Calculated properties

We ran r2SCAN+rVV10 on SnO2(100) (P42/mnm) covered by NaYS2(10-14) (R-3m) and found that its work of separation is 0.625 J/m², its shortest distance across is 2.38 Å and its interface dipole is -1.07 eV. We ran r2SCAN+rVV10 on a film of Mo(110) on TaN(001) (rock salt type) and found that its work of separation is 3.75 J/m², its work of adhesion (at most twice the metal's surface energy) is 3.75 J/m², its contact angle is 83.5 degrees and its spacing is 2.10 Å.